According to DFT (PBEsol), Ge4SnSiN8 (I-4) (remark: doubtful: it includes the strain energy of another functional's geometry) has a mixing enthalpy with respect to I-42d Ge2SiN4 and I-42d Ge2SnN4 of 51.90 meV/atom.